We ran DFT (PBEsol) on MgSe in P42/mnm (+0.8% biaxial strain in the (100) plane) (remark: without LO-TO splitting) and found that its maximum zone-center phonon frequency (no LO-TO splitting) is 307 1/cm. We ran DFT (LDA) on alpha′-InAg3 (remark: without LO-TO splitting) and found that its maximum zone-center phonon frequency (no LO-TO splitting) is 166 1/cm. When AsSeCl in P3m1 is calculated with r2SCAN+D3(BJ) (remark: without LO-TO splitting), the maximum zone-center phonon frequency (no LO-TO splitting) is 283 1/cm. We ran rev-vdW-DF2 on 2H-CdI2 in P-3m1 (remark: without LO-TO splitting) and found that its maximum zone-center phonon frequency (no LO-TO splitting) is 130 1/cm. When AuZrGe2 in P4/nmm is calculated with DFT (PBEsol) (remark: without LO-TO splitting), the maximum zone-center phonon frequency (no LO-TO splitting) is 219 1/cm. We ran DFT (PBEsol) on HgCdSTe in Pmm2 (+0.8% biaxial strain in the (001) plane) (remark: without LO-TO splitting) and found that its maximum zone-center phonon frequency (no LO-TO splitting) is 258 1/cm. When In2CuAgTe4 in I-4 (at 4 GPa) is calculated with DFT (r2SCAN) (remark: without LO-TO splitting), the maximum zone-center phonon frequency (no LO-TO splitting) is 193 1/cm. When ZnBeTe2 in P-4m2 (+1.6% uniaxial strain along [110], other dimensions held) is calculated with DFT (PBEsol) (remark: without LO-TO splitting), the maximum zone-center phonon frequency (no LO-TO splitting) is 461 1/cm.